Calculated properties

IrLa3 in No. 63; r2SCAN; calculated density 7.91 g/cm^3
Y2MgCo2 in Cmmm; r2SCAN; average volume per atom 21.7 Å3/atom
GaRh2La2 in No. 71; r2SCAN; average Bader volume of La 22.1 Å^3; average Bader volume of Rh 23.3 Å^3; average Bader volume of Ga 19.5 Å^3
Ag4Te2S in No. 12; r2SCAN; average volume per atom 23.3 Å3/atom
L11 PdAg in R-3m; r2SCAN; elastic stiffness C11 221 GPa; elastic stiffness C12 103 GPa; elastic stiffness C13 99.2 GPa; elastic stiffness C33 237 GPa; elastic stiffness C44 39.8 GPa; elastic stiffness C14 -20.5 GPa
LaAlP2O8 in No. 147; r2SCAN; principal EFG component V_zz at the La site -10.1 ×10²¹ V/m²; La quadrupolar asymmetry parameter η_Q 0.00; size of the La NMR quadrupolar coupling C_Q 50.3 MHz; La NQR frequency ν_NQR (highest line) 10.8 MHz; principal EFG component V_zz at the Al site -0.32 ×10²¹ V/m²; Al quadrupolar asymmetry parameter η_Q 0.00
NbBaTlSe4 in No. 11; r²SCAN+rVV10; principal EFG component V_zz at the Nb site -3.10 ×10²¹ V/m²; Nb quadrupolar asymmetry parameter η_Q 0.69; size of the Nb NMR quadrupolar coupling C_Q 24.0 MHz; Nb NQR frequency ν_NQR (highest line) 3.84 MHz
PdSrLi in No. 129; r2SCAN; Sr-4d N(E_F) per eV per Sr atom 0.58; Pd-4d N(E_F) per eV per Pd atom 0.067
PuZnRa2O6 in No. 225; HSE06; calculated direct gap E_g^dir 2.68 eV
SnCa2Ge2 in No. 127; r2SCAN; per-atom electron population of the occupied Sn(5s) states 1.6; occupied Sn 5s band center relative to the Fermi level -6.87 eV; per-atom electron population of the occupied Sn(5p) states 2.9; occupied Sn 5p band center relative to the Fermi level -2.60 eV; per-atom electron population of the occupied Ge(4s) states 1.6; occupied Ge 4s band center relative to the Fermi level -8.28 eV
Ni3Yb2B6 in No. 65; r2SCAN; d ln μ/d ln V of the magnetic moment μ -0.39; bulk modulus 187 GPa
Ag2SbTeS4 in No. 15; r2SCAN; electronic DOS at the Fermi energy 0.37 per eV per atom
La3ScSn2 in Immm; r2SCAN; reflectance (λ = 450 nm) 43 %; reflectance (λ = 550 nm) 45 %; reflectance (λ = 633 nm) 50 %; reflectance (λ = 650 nm) 50 %
Fr2Ga2Sb2O7 in P-3m1; HSE06; calculated electronic band gap 4.71 eV
K4AtO6 in No. 167; r2SCAN; formation energy -1.09 eV per atom
Np2TlK3Se6 in No. 12; r²SCAN+rVV10; conduction-band effective mass 17.00 m_e
Ni5YSb3 in No. 63; r2SCAN; average volume per atom 16.7 Å3/atom
Tutton salt K2Mg(SeO4)2·6H2O; r2SCAN; size of the Mg NMR quadrupolar coupling C_Q 5.62 MHz; Mg NQR frequency ν_NQR (highest line) 1.67 MHz; principal EFG component V_zz at the Se site -1.71 ×10²¹ V/m²; Se quadrupolar asymmetry parameter η_Q 0.63
AlNbHf10Sb4 in No. 97; r2SCAN; formation energy -0.45 eV per atom
PH4Br (phosphonium bromide) in No. 129; r²SCAN+rVV10; convex hull distance ΔE_hull 0.0 meV atom⁻¹; cohesion energy 2.62 eV per atom; calculated density 2.50 g/cm^3 [measured: density 2.292 g/cm³ (288 K, buoyancy)]
Bi2FeGd6 in No. 189; r²SCAN+rVV10; per-atom electron population of the occupied Gd(5d) states 2.2; occupied Gd 5d band center relative to the Fermi level -1.76 eV; per-atom electron population of the occupied Gd(4f) states 7.0; occupied Gd 4f band center relative to the Fermi level -5.68 eV; per-atom electron population of the occupied Fe(3d) states 6.6; occupied Fe 3d band center relative to the Fermi level -2.64 eV
C5H3Br2Cl2HgN in P21/c; r²SCAN+rVV10; principal EFG component V_zz at the N site -7.42 ×10²¹ V/m²; N quadrupolar asymmetry parameter η_Q 0.26; size of the N NMR quadrupolar coupling C_Q 3.67 MHz; N NQR frequency ν_NQR (highest line) 2.99 MHz
In2Ti3Mg3 in No. 6; r2SCAN; net magnetization 0.00 μB per atom
Ga3O7P in No. 160; r2SCAN; splitting of the top two valence bands 0.00 eV